the gas-phase reaction NbF → Nb + F was studied in CCSD(T)//PBE0-D3(BJ) (remark: not checked against measurements; spin-orbit coupling is treated only roughly), where its bond strength as the dissociation enthalpy at T = 298 K equals 563.6 kJ/mol.
Within transition-state theory on r2SCAN+rVV10, HfCl4 adsorbed on a full inhibitor layer of HCOOH (bound by HCOOH → CHO2* + ½ H2; 6.7 per nm²), less one molecule per cell, on pristine Cu(111) (surface cell area 1.48 nm², p = 10 Pa) (remark: not checked against measurements; with estimated vibrations) is found to have a log10 of the equilibrium fractional coverage by the intact molecule at 250 °C, ignoring reactions of 0.0.
Within transition-state theory on optB88-vdW//r2SCAN+rVV10, the reaction O-H* + MoO2Cl2 → O-MoO2Cl* + HCl at a full inhibitor layer of methanesulfonic acid (bound by MeSO3H + OH* → CH3SO3* + H2O; 3.6 per nm²) on amorphous Al2O3 film surface with an areal OH density of 7.2/nm² (surface cell area 1.11 nm², p = 10 Pa) (remark: not checked against measurements; one patch of a glass that a learned potential made; the slab has a lower form; with estimated vibrations) is found to have a decadic logarithm of the rate coefficient in s⁻¹ for reaction out of the adsorbed state at 400 °C of -1.1.
Within r2SCAN on HSE06 geometries, a native C interstitial next to a native C interstitial in diamond (C) (charge +1, spin 1/2, about C2h symmetry, nucleus: C with 4 C at 1.33 to 1.54 Å, 1.33 Å from the atom with the most spin, mean of 4 alike) is found to have a spin-up minus spin-down electron count in the atom's Voronoi cell of 0.006 electrons.
An O atom (bonded to 3 In and 1 Ga at 2.02 to 2.30 Å) in amorphous oxide of In and Ga in the atomic ratio 3:1 (pristine, quenched model 3) was studied in HSE06 on r2SCAN geometries (remark: such values missed their lab check; a learned potential made the glass), where its ¹⁷O QCC (C_Q) equals 1.96 MHz.
A Ga atom (bonded to 4 O; 3.40 Å from the defect) at an O vacancy holding two H (charge 0; as two H on metals; the missing O was bonded to 2 In, 1 Ga and 1 Zn; nearest metals In at 2.1 Å, Zn at 2.2 Å, Ga at 2.3 Å, In at 2.6 Å and Zn at 3.0 Å) in am-InGaZnO4 was studied in r²SCAN (remark: such values missed their lab check; a learned potential made the glass; the sign means little, as η is near 1), where its ⁷¹Ga quadrupole coupling constant (C_Q) equals 21.8 MHz and its quadrupolar asymmetry equals 0.96.
NF3 adsorbate on OH/NH-terminated β-Si3N4(0001) (6.0 OH nm⁻², 6.0 NH nm⁻²) (0.67 intact molecules per nm²) was studied in r2SCAN+rVV10 in VASP (remark: not checked against measurements; the surface is metastable, as it has a lower form), where its adsorption energy, defined as E(adsorbate/surface) − E(surface) − E(free adsorbate) equals -0.31 eV.
Within PBEsol + a wind-force scattering model, the hop of a single Ag impurity into an adjacent Ru vacancy in Ru (P63/mmc) (d = 2.64 Å, Δ(x, y, z) = (0.33, 0.67, 0.5) in fractional coordinates) (remark: the same calculation in r2SCAN missed its lab check; its sign is often wrong in transition metals) is found to have an electron-wind coefficient K = Z*_wind ρ for current along the jump (negative for a push along the electron flow) of 24 μΩ·cm.
Within r2SCAN with half a core hole, an O atom (neighbours In at 2.06 Å (which has 5 O), In at 2.09 Å (6 O), In at 2.10 Å (5 O)) in amorphous In-Ga-Zn oxide (In:Ga:Zn = 10:1:1) (defect-free, quenched sample 1, 1 eV broadening, energy scale calibrated to ZnO's measured peak) (remark: not checked against measurements; a learned potential made the glass) is found to have an O K-edge XANES peak height (absolute cross section, peak 1 of 4) of 1.05 Mb, a X-ray absorption cross-section σ at the 2nd of 4 O K-edge peaks of 0.82 Mb, a σ_peak (O K-edge XAS, peak 3 of 4) of 0.83 Mb and an O K-edge XAS peak cross-section (peak 4 of 4) of 0.46 Mb.
an isolated pair of neutral Si and Ar atoms (lowest electronic state found, head-on collision, by centre-of-mass energy) was studied in scalar-relativistic LDA (remark: not checked against measurements), where its minimum internuclear distance at a collision energy of 1 eV equals 1.972 Å, its minimum internuclear distance at a collision energy of 3 eV equals 1.751 Å, its minimum internuclear distance at a collision energy of 10 eV equals 1.479 Å, its minimum internuclear distance at a collision energy of 30 eV equals 1.226 Å, its minimum internuclear distance at a collision energy of 100 eV equals 0.935 Å and its minimum internuclear distance at a collision energy of 300 eV equals 0.648 Å.
Within harmonic transition-state theory on optB88-vdW//rev-vdW-DF2, Al(CH3)(ad) + H(ad) → Al(ad) + CH4(ad) on Al/Ni-terminated NiAl(110) (remark: the same calculation in rev-vdW-DF2 missed its lab check on barriers) is found to have a log10 of the forward rate constant in s⁻¹ at 200 °C, per site at unit coverages of -7.2, a log10 of the forward rate constant in s⁻¹ at 300 °C, per site at unit coverages of -3.7, a log10 of the forward rate constant in s⁻¹ at 400 °C, per site at unit coverages of -1.3 and a log₁₀(k_−1/s⁻¹), reverse step, per site with θ = 1 for each reacting adsorbate, T = 300 °C of 0.7.
Within LAK on r2SCAN geometries, a Zn atom (bonded to 4 O; 3.24 Å from the defect) at interstitial H (charge +1; as a hydroxyl; nearest metals Zn at 2.3 Å, Zn at 2.5 Å, Zn at 2.5 Å, In at 2.6 Å and In at 2.7 Å) in amorphous In-Ga-Zn oxide (In:Ga:Zn = 3:1:2) (remark: such values missed their lab check; a learned potential made the glass) is found to have a C_Q (e²qQ/h) of ⁶⁷Zn of -15.2 MHz.
the gas-phase ion-pair formation e⁻ + ZnMe(NEtMe) → Zn(NEtMe)⁺ + CH3⁻ + e⁻ was studied in B2GP-PLYP-D3(BJ)//ωB97X-D3(BJ) (remark: not checked against measurements), where its thermodynamic threshold energy at 0 K equals 10.41 eV.
Within r2SCAN+rVV10 on r2SCAN geometries, an extra In atom in amorphous SiO2 with one OH group to six Si (mean over cells' lowest sites) (remark: not checked against measurements; the glass is a bond-switching model) is found to have a (+3/+2) triple donor level above the valence band of 0.27 eV, a (+2/+1) double donor level above the valence band of 0.37 eV and a (+1/0) donor level above the valence band of 4.96 eV.
An O atom (bonded to 3 In and 1 Zn at 2.04 to 2.15 Å) in amorphous oxide of In and Zn in the atomic ratio 1:1 (pristine, quenched model 1) was studied in r2SCAN with semicore states (remark: such values missed their lab check; a learned potential made the glass), where its ¹⁷O QCC (C_Q) equals 1.02 MHz.
The recoil ejection of SiF from the surface of (111) face of silicon with one fluorine atom bonded to each outermost atom (surface-normal impulse toward the vacuum on all of SiF, linked to the slab by 3 Si–Si bonds, its Si located 1.61 Å below the uppermost atom, 1.15 nm² cell at 0 K) was studied in r2SCAN molecular dynamics (remark: this method missed its lab check on differences between elements' cohesive energies; the threshold for a recoil of one of its atoms alone could be quite different), where its critical recoil energy equals 7.25 eV and its threshold recoil energy as a multiple of the removal energy without relaxation equals 1.19.
gas-phase abstraction from MoO2F2 by CH3 to form MoO2F and CH3F was studied in r2SCAN-D4//ωB97X-D3(BJ) (remark: the same calculation in ωB97M-V missed its lab check on transition metals' reaction enthalpies), where its ΔH_rxn at 298 K equals 120.9 kJ/mol.
Within RPBE//rev-vdW-DF2, the bond scission of adsorbed C2H5 that gives CH3CH* and H* on cobalt (0001) (remark: not checked against measurements) is found to have an energy change of the surface reaction, each species adsorbed on its own of -0.16 eV.
gaseous ZrClBr (name: bromochlorozirconium) was studied in ωB97M-V without VV10//ωB97X-D3(BJ) (remark: not checked against measurements), where its orientationally averaged static electronic polarizability equals 14.8 Å³.
Within HSE06+rVV10 on r2SCAN+rVV10 geometries, single Fe atom on freestanding InSe monolayer with one Se vacancy in the top Se layer (remark: the same calculation in r2SCAN+rVV10 missed its lab check) is found to have a binding energy at the most stable site, relative to the free atom (positive = bound) of 2.98 eV, a transition-state energy relative to the isolated atom, for passage through the sheet of -1.28 eV, an energy of the lowest-energy site referenced to the adatom on the pristine sheet of -1.85 eV and a relative energy of the pass-through transition state (zero: adatom on pristine sheet) of -0.16 eV.
CH2 adsorbed on N/Ti-terminated TiN(100) was studied in rev-vdW-DF2, where its q_Bader(ads) equals -0.13 e, its ΔΦ_ads at an area of 1.07 nm² per adsorbate equals 0.06 eV and its highest harmonic wavenumber of the adsorbate equals 2835 1/cm.
P substituting for Al at the Σ9 (221)[1-10] symmetric tilt grain boundary in CsCl-type RuAl (1.25 solute atoms per nm²) was studied in GGA-PBEsol (remark: not checked against measurements), where its E_seg at the most stable site vs. the same site type in bulk RuAl (negative if bound) equals -0.59 eV.
Pu2C3-type La2C3 (r2SCAN lattice parameters and atomic positions) was studied in r2SCAN + spin-orbit coupling + Boltzmann transport with a constant mean free path (remark: not checked against measurements), where its three-axis average of the transverse orbital MR at a field-mean free path product of 100 T nm equals 3.1 %, its three-axis average of the transverse orbital MR at a field-mean free path product of 1000 T nm equals 82 %, its orbital contribution to the longitudinal magnetoresistance at Bλ = 100 T nm, averaged over x, y and z equals 1.5 % and its orbital contribution to the longitudinal magnetoresistance at Bλ = 1000 T nm, averaged over x, y and z equals 22 %.
Pca2₁ ZrO2 with an uncompensated oxygen-vacancy concentration of 3.12% of the O sublattice ((111) epilayer, biaxial strain ε_∥ = 0%, cell contents Zr32O62) was studied in r2SCAN+rVV10, where its mean q_B(Zr) equals 2.61 e and its mean q_B(O) equals -1.35 e.
Within RPBE, Ta on Si's site in MoSi2 (I4/mmm) (remark: not checked against measurements) is found to have a formation energy above that of the most favorable Ta site, at the Mo-rich extreme where the formation energy of a native defect falls to zero of 0.00 eV, a formation energy above that of the most favorable Ta site, at the Si-rich extreme where the formation energy of a native defect falls to zero of 6.52 eV and a ΔE_f relative to the most stable Ta site (midpoint chemical potentials) of 2.50 eV.
A C atom (in C2H5Zn; bonded to 3 H and C) of the adsorbed product of the step O-SiMe3* + ZnEt2 → O-ZnEt* + SiMe3Et (earlier: SiMe3(NMe2) binds at O-H and loses NMe2 as HNMe2) on α-cristobalite SiO2(101) with 4.9 single silanols per nm² (coverage 0.61 per nm²) was studied in HSE06 ΔSCF on r2SCAN+rVV10 geometries (remark: not checked against measurements; the product may have lower forms), where its core-level C 1s binding-energy shift (relative to C bonded to 3 H and C in gaseous ZnEt2) equals -0.24 eV.
Within r2SCAN+rVV10, a free-standing (001) film of 6 cation layers cut from monoclinic (P21/c) HfO2 (with 2 HF taken up on each face per 26 Å² cell) (remark: not checked against measurements; sensitive to the arrangement of H) is found to have an average bond length of OH bonded to 2 cations on the surface with the higher vacuum level of 2.10 Å and an average Bader charge of OH bonded to 2 cations on the surface with the higher vacuum level of -0.63 e.
gaseous SnCl3(NiPr2) (name: trichloro(diisopropylamido)tin) was studied in B2GP-PLYP-D3(BJ)//ωB97X-D3(BJ) (remark: not checked against measurements; the ion is at best metastable), where its IP_ad equals 7.96 eV.
Within rev-vdW-DF2, substitutional I on the S site in freestanding 2H-MoS2 monolayer (remark: a further charge may be stable) is found to have a ground-state charge for electron chemical potential at midgap of 1 e.
gaseous Ir(Me-amd)2⁺ (singlet, cation of: bis(N,N'-dimethylacetamidinato)iridium) was studied in ωB97X-D3(BJ) (remark: a ground state's spin is unsure), where its Hirshfeld charge q(Ir) equals 0.29 e and its Hirshfeld charge on each N,N'-dimethylacetamidinato ligand equals 0.36 e.
the aqueous cleavage of the Si-O bond of Si(CH(CH3)2)(OH)2-OSiH3 (a cluster model of a low-k film or a silane's monolayer) by water (helped by H3PO4) (3 additional explicit water molecules, 1 M etchant, associative mechanism) was studied in PBE0-D3(BJ)/SMD//B3LYP-D4 (remark: this method missed its lab check), where its effective activation Gibbs energy at 25 °C (maximum rise above the lowest preceding minimum, reactants included) equals 98.0 kJ/mol and its per-bond log10 TST rate (rate in s⁻¹) for 1 M etchant at T = 25 °C equals -4.4.
C replacing Zn in cubic ZnTe was studied in r2SCAN+rVV10 (remark: the spin is unsure), where its N_unpaired (q = +2) equals 0.0, its N_unpaired (q = +1) equals 1, its N_unpaired (q = 0) equals 0.0, its N_unpaired (q = -2) equals 2, its N_unpaired (q = -3) equals 1 and its C local moment for q = +1 (PAW sphere) equals 0.14 μB.